Crystal, Symmetry, Functional, Remark, Energy of mixing from PtSi2 and PtGe2 in the Fm-3m structure [meV/atom]
Pt4Si3Ge5, P-43m, optB88-vdW, doubtful, 28.94